First-principles data

| Crystal | Space group | Case | Method | Remark | Calculated maximum gap around the Fermi energy [eV] | Calculated E_gap (HOMO-LUMO) [eV] | lab value |
|---|---|---|---|---|---|---|---|
| AlN | Fm3̄m | C at the N position, on 1 of 27 sublattice sites | DFT (PBE) | doubtful: the moment doesn't fit the electron count, so bands are partly filled on this k-mesh | 3.886 | 0.000 | undoped AlN (phase not stated): band gap = 6.2 eV (298 K, second group's measurement, ±0.1 eV, optical absorption) |